formula; space group; case; functional; work function [eV]
Fe4Co3Ni; P2/m, #10; (11-4) slab; r²SCAN; 4.87
ScPd2Pb; Fm-3m; (111) surface; r²SCAN; 4.48
Co3Ni4Pt; P4/mmm; (100) surface; LDA; 5.23
VCr3Mn; Cmmm, #65; (100) slab; r²SCAN; 4.64
antifluorite Ir2P; -; (111) slab; r²SCAN; 5.00
LuReN3; Pnma; (012) surface; r²SCAN; 4.39
Mn2Al5; P4/mbm, #127; (210) slab; r²SCAN; 4.35
Rh2VIn; Fm-3m, #225; (221) slab; r²SCAN; 3.99